{"compound": "Ca2Ir3PdGe4", "space_group": "P-4m2", "method": "r²SCAN", "resistivity–mean free path product along the worst axis [×10⁻¹⁶ Ω m²]": 29.0}
{"compound": "Ca3Au4Sn2", "space_group": "C2/m", "method": "r²SCAN", "unscreened free-carrier plasma energy ħω_p [eV]": 4.08, "minimum Drude plasma frequency over polarization directions [eV]": 2.88, "lowest plasmon excitation energy [eV]": 11.48, "Q_LSP (−ε′/ε″) at 633 nm": 0.18, "solar absorptivity of the opaque material [%]": 41, "visible light transmittance of a 10 nm film [%]": 29}
{"compound": "SrCuInS3", "space_group": "Cmcm", "method": "HSE", "theoretical bandgap [eV]": 1.58}
{"compound": "GaAlSb₂", "space_group": "#160", "method": "r2SCAN+SOC", "VB split-off energy [eV]": 0.68, "magnitude of the valence-band spin splitting [meV]": 0.00, "conduction-band spin splitting [meV]": 7, "coefficient α of the linear-in-k spin splitting in the conduction band [eV Å]": 0.80}